Calculated properties

Formula & Symmetry & Case & Functional & Work function [eV] \\
\hline
Mo$_{2}$N$_{3}$(010) surface & Cm & thickness t = 8.5 Å & vdW-DF2 & 4.7 \\
SnCuPd$_{4}$(010) surface & C2/m & thickness t = 4.3 Å & HSE06 & 4.6 \\
titanium(III) oxide (Ti$_{2}$O$_{3}$) & - & (11-20) film, ~8 Å thick, outermost O replaced by Se & HSEsol & 4.7 \\
AlCuW(0001) surface & P3$_{1}$12 & thickness t = 10.6 Å & HISS & 4.5 \\
Sc$_{6}$SeS$_{5}$(010) surface & C2/m & thickness t = 5.5 Å & HSE06 & 2.7 \\
Co$_{4}$NbTi$_{5}$(110) surface & P4/mmm & thickness t = 8.3 Å & PBEsol & 4.1 \\
scandium monoselenide (ScSe) & P-6m2 & (11-20) face, thickness t = 12.6 Å & r²SCAN & 3.3 \\
Fe4Ir & - & (110) film, about 9 Å thick ({310} on the underlying cubic axes), with Mn for the outermost Fe & HSE06 & 3.8 \\